First-principles data

[optB86b-vdW+SOC] CoV [Pm3̄m], (110) surface plane, d_slab = 8.1 Å: vacuum work function = 4.80 eV
[PBEsol+SOC] TaCo₂Al₅ [I4/mmm], (100) surface plane, d_slab = 3.9 Å: vacuum work function = 4.53 eV
[GGA-PBEsol] USiSe [I4/mmm], (100) surface plane, d_slab = 5.8 Å: vacuum work function = 3.76 eV
[HSE12] Pt₂Ga₂Al [P3̄m1], (112̄0) surface plane, d_slab = 12.7 Å: vacuum work function = 4.85 eV